Simulation summary

With r²SCAN+rVV10, we obtain for Pt (100) on DyNiSb (100) a shortest nearest-neighbour distance across the interface of 2.45 angstrom and an interface dipole (ID) of 2.15 eV.
With r²SCAN+rVV10, we obtain for Ag (111) on InSiTe₃ (0001) a shortest nearest-neighbour distance across the interface of 2.82 angstrom and an interface dipole (ID) of -0.0711 eV.
Calculations on Pd (100) on Cu₂HgSiSe₄ (010) with r²SCAN+rVV10 yield a shortest nearest-neighbour distance across the interface of 2.24 angstrom and an interface dipole (ID) of 0.274 eV.
Calculations on Ta (110) on LaGaO₃ (100) with r²SCAN+rVV10 yield a shortest nearest-neighbour distance across the interface of 2.09 angstrom and an interface dipole (ID) of 1.85 eV.